Calculated properties

Compound; Symmetry; System; Method; Remark; Result
pristine NiAl(110); -; O atom (bonded to 2 Al and Ni of the surface) of adsorbed atomic O, 1.08 nm⁻² coverage; PBEsol ΔSCF on r²SCAN+rVV10 geometries; its lab check passed, but had no case like this; Fermi-referenced O 1s XPS binding energy calibrated to a single measured peak 529.93 eV
a free-standing (101) film of 6 cation layers cut from rutile (P42/mnm) SnO2; -; with 1 × (O replaced by 2 Cl) on each face per 27 Å² cell; r²SCAN+rVV10; not checked against measurements; "⟨dM–O⟩ for surface μ_3-O 2.07 Å; average Bader charge of 3-fold coordinated surface O -1.28 e"
hydrogen loss from adsorbed CH3NCH (CH3NCH* → CH3NC* + H*) on the Si/Ti-terminated C54-TiSi2(131) slab with bulk axes a < b < c; -; -; rev-vdW-DF2; not checked against measurements; ΔEr (each adsorbed species calculated separately) 0.45 eV
amorphous InGaZnO_x (In/Ga/Zn molar ratio 1/4/1); -; "O atom (bonded to 1 In, 1 Ga and 1 Zn; 3.07 Å from the defect) at an O vacancy holding one H (charge +1; as H on metal; the missing O was bonded to 3 Ga; nearest metals Ga at 1.8 Å, Ga at 2.0 Å, Ga at 2.1 Å, Ga at 2.8 Å and Ga at 3.4 Å)"; DFT (r2SCAN); "not checked against measurements; a learned potential made the glass; without the cell's charged background, about 0.2 eV higher per unit of positive charge; with the core hole its sign may differ"; "initial-state O 1s binding energy relative to the average for oxygen in the defect-free film -0.01 eV; initial-state contribution to the O 1s binding energy shift, referenced to the same atom with no defect present 0.20 eV"
gas-phase dissociative electron attachment e⁻ + GeMe3(OPh) → GeMe3 + OPh⁻; -; -; r²SCAN-D4//ωB97X-D3(BJ); not checked against measurements; thermodynamic energy threshold E_thr at 0 K 0.98 eV
Ru (ruthenium metal); P63/mmc; vacancy-mediated jump of one Re solute atom into an adjacent vacant Ru site, migration path of 2.7 Å, initial-to-final site vector (1, 1, 0) in crystal coordinates; RPBE + a wind-force scattering model; "the same calculation in r2SCAN missed its lab check; its sign is often wrong in transition metals"; electromigration wind-force coefficient K, Z*_wind × ρ, with j parallel to the jump vector (negative = force in the direction of electron flow) 185 μΩ cm
freestanding (110)-oriented tetragonal ZrO2 (P42/nmc) thin film with a thickness of 4 cation layers; -; indexed to lattice parameters 3.6, 3.6 and 5.2 Å, clean slab with relaxed in-plane lattice vectors, no symmetry breaking allowed, areas of the bulk-truncated slab; r²SCAN on r²SCAN+rVV10 geometries; not checked against measurements; bulk energy difference ΔE, parent phase minus monoclinic (P21/c) phase 79.8 meV per cation
Si3Ge in the P-4m2 structure with 2.08% substitution of Si by P (dopant density 7.5×10²⁰ cm⁻³); -; ordered alloy, periodic array of neutral dopants, site beside 4 Si, at the undoped r2SCAN lattice, site symmetry -42m, no spin-orbit coupling; LAK on r²SCAN geometries; "not checked against measurements; another form is close in energy, and other methods may prefer it"; "electron Fermi energy (EF − Ec) from the unperturbed host band structure at the same carrier concentration 0.365 eV; density of states at the Fermi energy for a rigid-band model of the pristine host with equal electron density 4.4e+21 per eV per cm³"
Ge–O bond breaking by HCl(aq) in the oxide of SiGe modeled as a Ge(OH)3-OSiH3 cluster; -; associative route in 1 M pre-associated etchant with 3 extra explicit solvent waters; ωB97M-V/C-PCM//B3LYP-D4; this method missed its lab check; "Gibbs free energy of association of the separated reactants into the reactant complex at 25 °C 17.4 kJ mol⁻¹; ΔG of TS1 for Ge-Cl bond formation at 25 °C with respect to the separate reactants 23.5 kJ mol⁻¹; relative Gibbs energy of intermediate 1 (adduct, 25 °C, separated reactants = 0) 15.8 kJ mol⁻¹; ΔG(TS2, 2 H transfers) vs. separated reactants at 25 °C 26.5 kJ mol⁻¹; relative Gibbs energy of the adduct INT2 (25 °C, separated reactants as zero) 22.6 kJ mol⁻¹; TS3 free energy vs. free reactants (Ge-O bond rupture, 25 °C) 23.5 kJ mol⁻¹"
β-Si3N4(0001) with 6.0 NH2 and 6.0 NH per nm²; -; "surface N atom (bonded to 2 H and Si, and to Zr of the adsorbate; 0.1 Å above the adsorbate-free surface's top heavy atom) beside the adsorbed product of the step N-Zr(NMe2)3* + NH3 → N-Zr(NH2)(NMe2)2* + HNMe2 (earlier: Zr(NMe2)4 binds at N-H and loses NMe2 as HNMe2), coverage 0.67 per nm²"; r²SCAN ΔSCF on r²SCAN+rVV10 geometries; "its lab check passed, but had no case like this; the product may have lower forms"; "N 1s core-level binding energy (CLBE, from the surface's pre-adsorption vacuum level, aligned to one measured peak) 402.56 eV; binding energy offset of the nitrogen 1s photoemission peak from the substrate's own peak 2.14 eV; N 1s XPS shift due to initial-state effects, measured from the substrate's own peak 1.40 eV; N 1s XPS shift due to final-state effects, measured from the substrate's own peak 0.74 eV"
monoclinic (P21/c) HfO2 with V on 12.5% of the cation sites and compensating vacancies on 3.12% of the cation sites; -; stress-free, one quasi-random Hf27V4O64 cell; r²SCAN+rVV10; not checked against measurements; calculated band gap (counting any defect levels) 2.33 eV
Si-Si scission by H2O(l) (Si model cluster: Si(SiH3)F2-SiH3); -; pure water, 3 explicit water molecules added, via the associative pathway; ωB97M-V/C-PCM//B3LYP-D4; "this method missed its lab check; in ωB97M-V/SMD it lies below a neighboring minimum, so is no barrier from that side"; Gibbs free energy change at 25 °C from the separated reactants to the third transition state (3 H transfers) 77.3 kJ mol⁻¹
removal of one fluorine atom from an isolated BF(OH)2 molecule to leave B(OH)2; -; -; ωB97M-V//ωB97X-D3(BJ); not checked against measurements; bond dissociation energy (BDE) at 0 K 7.26 eV
the gas-phase ion-pair formation e⁻ + Hthd → (CH3)2CC(OH)CHC(O)C(CH3)3⁺ (rearranged) + CH3⁻ + e⁻; -; parent molecule: 2,2,6,6-tetramethyl-3,5-heptanedione (enol); r²SCAN-D4//ωB97X-D3(BJ); not checked against measurements; thermodynamic energy threshold E_thr at 0 K 8.75 eV
amorphous InGaZnO_x (In/Ga/Zn molar ratio 10/1/1); -; "O atom (bonded to 3 In and 1 Ga; to 2 In and 1 Ga without the defect; 3.50 Å from the defect) at an O vacancy holding two H (charge 0; as two H on metals; the missing O was bonded to 2 In, 1 Ga and 1 Zn; nearest metals Ga at 2.2 Å, Zn at 2.2 Å, In at 2.2 Å, In at 2.3 Å and In at 3.6 Å)"; DFT (r2SCAN); "such values missed their lab check; a learned potential made the glass"; "¹⁷O quadrupole coupling constant (C_Q) 3.33 MHz; electric field gradient asymmetry parameter 0.66"
amorphous In-Ga-Zn oxide (In:Ga:Zn = 2:2:1); -; In atom (bonded to 6 O at 2.13 to 2.35 Å), defect-free, quenched sample 3; DFT (r2SCAN); "such values missed their lab check, which had only other elements; a learned potential made the glass"; "C_Q (e²qQ/h) of ¹¹⁵In 138 MHz; electric field gradient asymmetry parameter 0.30"
ZrO2 in the tetragonal P42/nmc phase with 6.25% cerium substitution on the cation sublattice; -; film constrained in plane to the (001) net of the polar phase, biaxially strained by 0%, own lowest-energy orientation, alloy modeled by one Zr30Ce2O64 SQS; r²SCAN+rVV10; -; "mean Z* of Ce 5.42 e; mean Z* of Zr 5.46 e; mean Z* of O -2.73 e"
Pca2_1 ZrO2:Ce (12.5% of cation sites) with the dopants placed in successive adjacent cation planes perpendicular to the polar phase's c axis; -; stress-free conditions, Zr28Ce4O64 computational cell, 32 formula units reversing polarization by the lowest-barrier unconstrained path located; DFT (r2SCAN); "not checked against measurements; its saddle is one of uniform reversal"; activation barrier for ferroelectric switching 16.5 meV per formula unit
P4mm PbTiO3(001) slab between two RuO2-terminated SrRuO3(001) electrodes held at the same potential; -; 13 cation planes thick, ending in PbO, cubic perovskite SrRuO3 strained to fit the film, abrupt single-domain model, planes counted from the interface that the polarization points away from; r²SCAN+rVV10; not checked against measurements; g(EF) for cation layer 13 0.10 per eV per cation
gaseous Sb(OH); -; name: hydroxoantimony; binary-encounter-Bethe (BEB) theory on Hartree-Fock orbitals with an ωB97M-V threshold; not checked against measurements; "maximum total EI cross section 6.39 Å²; peak position of the electron-impact ionization cross section 62 eV"
the gas-phase reaction ZnMe(OEt) → ZnHMe + MeCHO; -; -; ωB97M(2)//PBE0-D3(BJ); not checked against measurements; single-step enthalpy barrier at 298 K 145.6 kJ mol⁻¹
gas-phase dissociation Sn(O)Me2 → Sn(O)Me + CH3; -; -; PBE0-D3(BJ)//ωB97X-D3(BJ); not checked against measurements; bond dissociation energy (BDE) at 0 K 2.20 eV
gas-phase reaction ZnCpCl → ZnCp + Cl; -; -; a collision-limit estimate on ωB97M-V//PBE0-D3(BJ); not checked against measurements; "log10 of an upper bound on the high-pressure rate constant in s⁻¹ at 200 °C -30.3; log10 of an upper bound on the high-pressure rate constant in s⁻¹ at 300 °C -22.1; log10 of an upper bound on the high-pressure rate constant in s⁻¹ at 400 °C -16.3"
extra Cu atom in organosilicate glass (SiCOH), CH2 bridge fraction 25%; -; charge state q = +1, electron chemical potential at midgap, average over the cells' most stable sites; PBEsol on r²SCAN geometries; "not checked against measurements; the glass is a bond-switching model"; "solution energy referenced to bulk Cu 2.64 eV; solution energy with a gas-phase Cu atom as reference -1.43 eV"